clean monoclinic HfO2(-111) surface, F atom (bonded to C; one of 3 alike) of intact adsorbed CF3COOH, adsorbate coverage of 0.76 per nm² / r²SCAN ΔSCF on r²SCAN+rVV10 geometries (remark: its lab check passed, but had no case like this; at best metastable, as a reacted form is lower; a bond of the surface opens) / F 1s BE (vs. E_vac of the adsorbate-free surface, one-point calibration to experiment): 692.88 eV
a-La2Si2O7, reaction Si-O + HCl → Si-Cl + H-O of one molecule with one Si-O bond, representative scissile bond of 1.66 Å, attacked Si center 4-fold coordinated by O, departing O 2-fold by Si with a bond angle of 118° / r²SCAN+rVV10 (remark: a learned potential made the glass; other bonds change too; the molecule splits at another bond first) / ΔZPE of reaction (vs. free molecule + bare glass): 0.16 eV
reaction Rh(C2H4)2(acac)* → Rh(CH3C(O)CHC(CH2)O)(C2H4)2* + H* on Rh(211) precovered with 5.6 Al per nm², 1.78 nm² cell, acac: acetylacetonate / harmonic transition-state theory on optB88-vdW//rev-vdW-DF2 (remark: the same calculation in rev-vdW-DF2 missed its lab check on clean surfaces' barriers; may be too fast, as any rise to the separated fragments isn't counted) / log10 of the reaction probability per gas-surface collision at 300 °C: 0.0
HfZrO4 in Pc, Mg on Hf's site next to W on Hf's site, polar orthorhombic phase, Hf and Zr in alternate (001) planes, charge +1, spin 1/2, about C1 symmetry, nucleus: O with 2 Hf at 2.02 to 2.20 Å and 1 Zr at 2.16 Å, 2.64 Å from the atom with the most spin / r²SCAN on HSE06 geometries (remark: in a test radical the isotropic part was over 25% off the all-electron value) / ¹⁷O A_iso: -13.4 MHz / anisotropic ¹⁷O hyperfine coupling constant b (A∥ = a + 2b): -12.3 MHz
α-cristobalite SiO2(101) with a single-silanol density of 4.9 nm⁻², band of the Si-O stretch of OH bonded to Hf and Si (one mode per cell) at the reacting site after the step O-HfBr3* + H2O → O-HfBr2(OH)* + HBr (earlier: HfBr4 binds at O-H and loses Br as HBr), in-plane cell area of 1.6 nm² / DFT-PBEsol (remark: the product may have lower forms) / avg. bond length (stretching bonds): 1.657 Å
Si in Fd-3m, #227, substitutional Be on the Si site at the Lomer dislocation core, Burgers vector 1/2⟨110⟩, line along ⟨110⟩, glide plane (001), core structure: 5/7 ring, one defect per 15.4 Å of line / DFT (r2SCAN) (remark: not checked against measurements; the crystal between the cell's cores is strongly sheared) / core-site defect level (0/-2) above bulk Ev: 0.29 eV / charge transition level ε(0/-1) in the bulk, relative to the VBM: 0.10 eV / charge transition level ε(-1/-2) in the bulk, relative to the VBM: 0.29 eV
amorphous In-Ga-Zn-O (In:Ga:Zn = 1:3:2), Ga atom (neighbours O at 1.80, 1.83 and 1.90 Å; H at 1.67 Å; nearest metal Ga at 3.15 Å; 1.67 Å from the defect) at an O vacancy holding one H (charge 0; as H on metal; the missing O was bonded to 2 Ga and 1 Zn; nearest metals Ga at 2.0 Å, Zn at 2.0 Å, Ga at 2.1 Å, Ga at 3.4 Å and Zn at 3.9 Å) / LAK on r²SCAN geometries (remark: not checked against measurements; a learned potential made the glass; the isotropic part lacks core polarization; this form is never the stable one in HSE06) / isotropic ⁶⁹Ga hyperfine interaction A_iso: 141 MHz / principal value of A(⁶⁹Ga) with the smallest magnitude: 132 MHz / principal ⁶⁹Ga HFCC (middle in magnitude): 133 MHz / ⁶⁹Ga HFC tensor principal value of greatest magnitude: 158 MHz
wurtzite AlN, vacancy–Be defect pair (VN–BeAl), charge -1, spin 1/2, about Cs symmetry, nucleus: Al with 3 N at 1.90 to 1.91 Å, with the most spin / DD-PBE0 on HSE06 geometries / ²⁷Al quadrupolar coupling constant: -0.95 MHz / net unpaired spin inside the atomic Voronoi polyhedron: 0.261 electrons
clean (111) surface of Cu2O, N atom (bonded to 2 H and C, and to Cu of the surface) of intact adsorbed aniline, adsorbate coverage of 0.81 per nm² / PBEsol ΔSCF on r²SCAN+rVV10 geometries (remark: not checked against measurements; another termination may be more stable; the surface is metastable, as it has a lower form; includes a rearrangement of the slab) / N 1s core-electron binding energy shift ΔCEBE relative to N with 2 H and C as bonded neighbours in aniline vapour: 0.82 eV
Co in Fm-3m, free-standing 1 nm diameter [100] nanowire, 26 atoms per repeat, 300 K, current along the wire / r²SCAN on rescaled PBEsol geometries (remark: not checked against measurements; a lower magnetic state may have been missed) / ballistic conductance G with a rigid -0.2 eV shift of the Fermi level: 9.67 G₀ / ballistic conductance G with a rigid -0.1 eV shift of the Fermi level: 10.8 G₀ / ballistic conductance G with a rigid +0.1 eV shift of the Fermi level: 10.0 G₀ / ballistic conductance G with a rigid +0.2 eV shift of the Fermi level: 10.1 G₀
SiMe3(OMe) adsorbed on bare monoclinic ZrO2(-111), molecular adsorption, coverage 0.75 nm⁻² / RPA+rSE@PBEsol//r²SCAN+rVV10 (remark: not checked against measurements; at best metastable, as a reacted form is lower in r2SCAN+rVV10) / adsorption energy E_ads (negative = exothermic): -1.33 eV
CHNH2(ads) → CHNH(ads) + H(ads) on Al/Cu-terminated θ-CuAl2(101) / optB88-vdW//rev-vdW-DF2 (remark: not checked against measurements) / ΔE of reaction with adsorbates at infinite separation: -0.20 eV
Al2O3 on InGaZnO4 (both amorphous), O atom (bonded to 1 Al at 1.79 Å, 1 Ga at 1.90 Å and 1 Zn at 1.97 Å; 4.3 Å from the defect's centre; 1.8 Å into the amorphous InGaZnO4 from the interface) at an O vacancy with added 2 Cl (charge 0; 0.4 Å into the amorphous InGaZnO4 from the interface) in a stack / PBEsol ΔSCF on HSE06 geometries (remark: atoms' shifts narrowly missed their lab check; one small model of the interface; includes a wider rearrangement of the stack) / O 1s chemical shift from the average binding energy in the bulk-like region of the amorphous InGaZnO4 in the absence of the defect: 0.37 eV / O 1s initial-state shift with respect to the average binding energy in the interior of the amorphous InGaZnO4 without the defect: -0.17 eV / total minus initial-state O 1s BE shift, both measured from the mean line inside the amorphous InGaZnO4 with the defect absent: 0.54 eV
rupture of the Si–O linkage of Si(OH)F2-OSi(OH)3 (a molecular model of SiO2) on attack by HF together with HCl in water, 3 additional explicit water molecules, 1 M preassociated etchant, associative pathway / ωB97M-V/SMD//B3LYP-D4 (remark: this method missed its lab check) / Gibbs energy of activation at 25 °C taken as the largest increase from the reactants or any preceding minimum: 36.4 kJ/mol / base-10 logarithm of the per-bond Eyring rate in s⁻¹ at 25 °C and a pre-associated etchant concentration of 1 mol L⁻¹: 6.4
IrSi in Pnma, #62, Fe substitutional on Ir (FeIr) / PBEsol on r²SCAN geometries (remark: not checked against measurements) / solution energy of Fe relative to bulk Fe and bulk Ir: 0.75 eV
P_In near the Al2O3/In-terminated InP(001) interface, 8.6 Å into the InP from interface 2, the lower cation-terminated (001) face of InP against Al2O3, at a site bonded to 4 P / hybrid DFT (HSE06) (remark: one site in one model) / net spin moment, q = 0: 0.00 μB / minimum bond length at the P atom (P–P bond), charge state 0: 2.245 Å / IAO-based partial atomic charge on P at total charge 0: 0.17 e